{"formula": "RuTm6O12(0001) surface", "sg": "R-3, #148", "xc": "r²SCAN", "electron work function [eV]": 5.8}
{"formula": "Al2Ag5Mg(110) surface", "sg": "Immm, #71", "xc": "r²SCAN", "electron work function [eV]": 3.9}
{"formula": "dichromium boride(332) surface", "sg": "I4/mcm, #140", "case": "non-spin-polarized", "xc": "r²SCAN", "electron work function [eV]": 4.7, "observed": "Cr2B (phase not stated): work function = 2.58 eV (298 K)"}
{"formula": "La3CSb(011) surface", "sg": "Cmcm, #63", "xc": "r²SCAN", "electron work function [eV]": 2.5}
{"formula": "Ir3WTi4(314) surface", "sg": "I4/mmm, #139", "xc": "r²SCAN", "electron work function [eV]": 3.9}
{"formula": "AlZn(10-17) surface", "sg": "R-3m, #166", "xc": "r2SCAN+D4", "electron work function [eV]": 4.1}
{"formula": "Al3MoHf2(10-11) surface", "sg": "P63/mmc, #194", "xc": "r²SCAN", "electron work function [eV]": 3.9}
{"formula": "HfLa3Sb5(10-10) surface", "sg": "P63/mcm, #193", "xc": "r²SCAN", "electron work function [eV]": 3.3}
{"formula": "HgMg2(210) surface", "sg": "Pnma, #62", "xc": "r2SCAN+rVV10", "electron work function [eV]": 4.0}
{"formula": "CoFeB2(210) surface", "sg": "P21/m, #11", "xc": "r²SCAN", "electron work function [eV]": 5.2}
{"formula": "Ga2Co3Ta(10-10) surface", "sg": "P-3m1, #164", "xc": "PBEsol", "electron work function [eV]": 4.7}
{"formula": "Ti5GaSb3", "sg": "P63/mcm", "case": "(11-22) surface", "xc": "r²SCAN", "electron work function [eV]": 4.1}
{"formula": "Mn2ErSi2(112) surface", "sg": "I4/mmm, #139", "xc": "r²SCAN", "electron work function [eV]": 4.0}
{"formula": "LiNb2O5", "sg": "Cmcm", "case": "(100) surface", "xc": "r²SCAN", "electron work function [eV]": 3.7}
{"formula": "GaCo5Mn4(102) surface", "sg": "P4/mmm, #123", "xc": "r²SCAN", "electron work function [eV]": 4.1}
{"formula": "α-zirconium(11-20) surface", "xc": "r²SCAN", "electron work function [eV]": 3.1, "observed": "Zr (P63/mmc): work function = 3.93 eV (mean of literature values)"}